Calculated properties

With HSEsol, we obtain for the (010) surface of orthorhombic Cs$_2$CaClI$_3$ (space group Immm) (film 6.0 angstroms in thickness) an E$_{vac}$ − E$_{CBM}$ of 1.5 eV.

Calculations on the (100) surface of orthorhombic ordered GaP$_{0.5}$As$_{0.5}$ (space group Pca2$_1$) (film 10.2 angstroms in thickness) with PBEsol+SOC yield an E$_{vac}$ − E$_{CBM}$ of 4.1 eV.